Within DFT-PBEsol, the (11-20) surface of HgIn4P4S (R3m) (4.2 Å film) is found to have a γ_surf of 0.45 J m-2. Substitutional Pd on the Pt site (12-fold site) in Pt5Sn2 (P4/mmm) (1 in 20) was studied in DFT-HSE06, where its substitution energy equals -0.32 eV. Within DFT-r2SCAN, NaLiZnTe2 (P3m1) is found to have an a of 4.463 Å and a c lattice constant of 7.610 Å. Within r²SCAN+SOC, a neutral Hf-on-In antisite in Hf4ZnInN2 (P-6m2) (32-atom cell, from the pure elements) is found to have a formation enthalpy of 0.88 eV. Within DFT-r2SCAN, substitutional Ta on the Nb site in eta-Nb3Cr3C (1 in 12) is found to have a substitution energy of -0.21 eV. Within HISS, the (001) surface of Au5In2 (C2/c) (11.3 Å film) is found to have a DOS near E_F (about ±0.2 eV) of 0.254 states/eV per atom. A neutral Cu-on-Se antisite in Sr2Cu2SSeF2 (P4mm) (32-atom cell) was studied in r²SCANh (remark: doubtful), where its calculated widest DOS gap near the Fermi level E_F equals 1.300 eV and its total spin moment m_s of the cell equals 1 μB. the KAcSeTe (11-20) surface (R3m) (9.3 Å film) was studied in DFT-PBEsol, where its ionization potential (IP) equals 4.40 eV.